Calculated properties

ordered CdS0.25Te0.75 (P3m1); PBEsol; compression modulus 44 GPa
Y3LuTe2SeS (Pm); MACE-MPA-0 (machine-learned potential); compression modulus 68 GPa